Si on Zr's site (3.5 Å into the orthorhombic Hf0.5Zr0.5O2 from the electrode's outer plane that the polarization points towards; nearest its centre are Si at 0.0 Å, O at 1.6 Å and O at 1.6 Å) in a stack of W(001)/o-Hf0.5Zr0.5O2/W(001) heterostructure with excess O at an areal density of 6.0 nm⁻² was studied in PBEsol on r2SCAN geometries (remark: atoms' shifts narrowly missed their lab check; one small model of the interface; the stack has a lower, rebuilt form; atoms move off their sites), where its initial-state Hf 4f binding-energy shift caused by the defect (one atom 3.1 Å from the defect's centre, the higher in value of 2 sorts there) equals 0.31 eV, its initial-state O 1s binding-energy shift caused by the defect (one atom 3.1 Å from the defect's centre) equals -0.09 eV, its initial-state O 1s binding-energy shift caused by the defect (one atom 3.3 Å from the defect's centre) equals -0.09 eV, its initial-state Hf 4f binding-energy shift caused by the defect (one atom 3.5 Å from the defect's centre) equals 0.13 eV, its initial-state O 1s binding-energy shift caused by the defect (mean over 2 atoms 3.5 Å from the defect's centre) equals 0.12 eV and its initial-state O 1s binding-energy shift caused by the defect (one atom 3.6 Å from the defect's centre) equals -0.47 eV.

Within PBEsol on HSE06 geometries, an O vacancy (charge 0; 2.5 Å into the amorphous HfO2 from the interface at the Ga face (0001) of GaN; nearest its centre are O at 0.8 Å, Hf at 1.9 Å and O at 2.2 Å) in a stack of GaN(0001) with an overlayer of HfO2 (remark: atoms' shifts narrowly missed their lab check; one small model of the interface; atoms move off their sites) is found to have an initial-state Hf 4f binding-energy shift caused by the defect (one atom 3.4 Å from the defect's centre, the lower in value of 2 sorts there) of -0.03 eV, an initial-state Hf 4f binding-energy shift caused by the defect (one atom 3.4 Å from the defect's centre, the higher in value of 2 sorts there) of 0.04 eV, an initial-state O 1s binding-energy shift caused by the defect (one atom 3.4 Å from the defect's centre) of -0.03 eV and an initial-state O 1s binding-energy shift caused by the defect (mean over 2 atoms 3.7 Å from the defect's centre) of 0.15 eV.

An O vacancy (charge 0; 3.2 Å into the amorphous HfO2 from the interface; nearest its centre are Hf at 1.9 Å, Hf at 1.9 Å and Hf at 2.4 Å) in a stack of amorphous HfO2 on monolayer WS2 was studied in PBEsol on HSE06+D3(BJ) geometries (remark: atoms' shifts narrowly missed their lab check; one small model of the interface), where its initial-state Hf 4f binding-energy shift caused by the defect (one atom 1.9 Å from the defect's centre, the lower in value of 2 sorts there) equals 0.13 eV, its initial-state Hf 4f binding-energy shift caused by the defect (one atom 1.9 Å from the defect's centre, the higher in value of 2 sorts there) equals 0.20 eV, its initial-state Hf 4f binding-energy shift caused by the defect (one atom 2.4 Å from the defect's centre) equals -0.18 eV, its initial-state O 1s binding-energy shift caused by the defect (one atom 2.5 Å from the defect's centre, the lower in value of 2 sorts there) equals 0.15 eV, its initial-state O 1s binding-energy shift caused by the defect (one atom 2.5 Å from the defect's centre, the higher in value of 2 sorts there) equals 0.24 eV and its initial-state O 1s binding-energy shift caused by the defect (one atom 2.6 Å from the defect's centre) equals 0.18 eV.

Interstitial H (charge +1; 3.9 Å into the orthorhombic Hf0.5Zr0.5O2 from the interface; nearest its centre are H at 0.0 Å, O at 1.0 Å and O at 2.1 Å) in a stack of o-phase Hf0.5Zr0.5O2(100) on an amorphous SiO2 layer was studied in PBEsol on HSE06 geometries (remark: atoms' shifts narrowly missed their lab check; one small model of the interface; the alloy is an ordered stand-in), where its initial-state Hf 4f binding-energy shift caused by the defect (one atom 2.5 Å from the defect's centre) equals 0.20 eV, its initial-state O 1s binding-energy shift caused by the defect (mean over 2 atoms 2.6 Å from the defect's centre) equals 0.18 eV, its initial-state Hf 4f binding-energy shift caused by the defect (mean over 2 atoms 2.7 Å from the defect's centre) equals 0.17 eV, its initial-state Zr 3d binding-energy shift caused by the defect (one atom 2.8 Å from the defect's centre) equals 0.19 eV, its initial-state Hf 4f binding-energy shift caused by the defect (one atom 2.8 Å from the defect's centre) equals 0.19 eV and its initial-state O 1s binding-energy shift caused by the defect (one atom 2.9 Å from the defect's centre) equals 0.11 eV.

Within PBEsol on HSE06 geometries, an O vacancy (charge +1; spin moment 1 μB; 0.7 Å into the monoclinic HfO2 from the interface; nearest its centre are Hf at 1.9 Å, Hf at 1.9 Å and O at 2.3 Å) in a stack of interface model of monoclinic HfO2(001) on a-SiO2 (remark: atoms' shifts narrowly missed their lab check; one small model of the interface) is found to have an initial-state Hf 4f binding-energy shift caused by the defect (mean over 2 atoms 1.9 Å from the defect's centre) of 0.79 eV, an initial-state O 1s binding-energy shift caused by the defect (one atom 2.3 Å from the defect's centre) of 0.89 eV, an initial-state O 1s binding-energy shift caused by the defect (one atom 2.4 Å from the defect's centre) of 0.59 eV, an initial-state O 1s binding-energy shift caused by the defect (mean over 2 atoms 2.7 Å from the defect's centre, the 3rd highest in value of 3 sorts there) of 0.42 eV, an initial-state O 1s binding-energy shift caused by the defect (one atom 2.7 Å from the defect's centre, the 2nd highest in value of 3 sorts there) of 0.47 eV and an initial-state O 1s binding-energy shift caused by the defect (one atom 2.7 Å from the defect's centre, the highest in value of 3 sorts there) of 0.60 eV.